With PET-OMat-S (machine-learned potential), we obtain for FeSn2 in Fddd an enthalpy of formation of 0.0 eV/atom.

With MGGAC, we obtain for MoBiF6 in R-3 a magnetic moment per atom of 0.4 Bohr magnetons per atom.

With rSCAN, we obtain for BaGa2SnO6 in P4/mmm a DOS near EF (about ±0.2 eV) of 0.307 states/eV per atom.

Calculations on Ba2Mg4GaSn3 in P-4m2 (+1% uniaxial strain along [001]) with r²SCAN yield a DOS near EF (about ±0.2 eV) of 0.348 states/eV per atom, an E(ε) − E(0) of 0.324 meV atom⁻¹ and an axial stress under uniaxial loading (tensile positive) of 0.570 GPa.

With r²SCAN, we obtain for K2GeF6 in Fm-3m a G_Hill of 11.75 GPa, an aggregate Young's modulus Y (VRH) of 30.57 GPa, a νH of 0.301, a speed of sound (longitudinal, polycrystalline) of 3.554 km/s and a speed of sound (shear waves, polycrystal) of 1.896 km/s.

With LDA, we obtain for Zr2TaTe6 in C2/m (under +3% shear between [100] and [010]) a calculated E_gap of 0.0 eV.

With PBEsol, we obtain for Hf5MnCo4 in P4/mmm an enthalpy of formation of -0.4 eV/atom.

Calculations on SnIn2GeP4 in Fmm2 (-1.5% biaxial strain in the (001) plane) with PBEsol yield a volume of 23 Å³/atom.